First-principles data

magnesite (magnesium carbonate) (space group R-3c) by AFQMC on cohesion (against r2SCAN) => AFQMC correction to the cohesive energy -0.07 eV/atom
Cu$_{2}$Ba$_{2}$Se$_{3}$ (space group P2$_{1}$/m) by r²SCAN => formation energy -1.39 eV/atom
Cr$_{2}$Si$_{5}$O$_{12}$ (space group P-1) by r2SCAN+U => site magnetic moment (max.) 2.97 μB, magnetisation μ$_{0M}$ 0.00 T, energy of the lowest non-ferromagnetic order relative to the ferromagnetic state -152 meV per magnetic atom
VMoS4F (space group P1) by r2SCAN+rVV10 => cell volume per atom 17.9 Å³/atom
Pt$_{5}$CrNb (space group Cm) by r²SCAN => cell volume per atom 15.3 Å³/atom
FeCuLu$_{2}$O$_{5}$ (space group Pmn2$_{1}$) by r2SCAN+U => total magnetic moment per atom 0.00 μ_B/atom
Hf$_{5}$B$_{2}$ (space group Cmc2$_{1}$) by r²SCAN => cell volume per atom 17.0 Å³/atom
BiRh3S6 (space group P-1) by r2SCAN+rVV10 => total magnetic moment per atom 0.00 μ_B/atom